Calculated properties

1. KNb(PO$_{4}$)$_{2}$ [C2/c, No. 15]: r²SCAN E$_{form}$ -2.56 eV/atom
2. MgZr4Zn5 [P4/mmm]: r²SCAN E$_{form}$ -0.26 eV/atom
3. TlAg2PdF8 [Cmmm]: r²SCAN E$_{form}$ -1.55 eV/atom
4. Ba3Pt2Zn [Pnma]: r²SCAN E$_{form}$ -0.70 eV/atom
5. YAg$_{2}$Zn$_{9}$ [R$\bar{3}$m, No. 166]: r²SCAN E$_{form}$ -0.18 eV/atom
6. Cr2MoV [Fm-3m]: r²SCAN E$_{form}$ 0.05 eV/atom
7. Cs$_{2}$RbEuCl$_{6}$ [R$\bar{3}$m, No. 166]: r2SCAN+rVV10 E$_{form}$ -2.35 eV/atom
8. SrBPO5 [P3121]: r²SCAN E$_{form}$ -2.91 eV/atom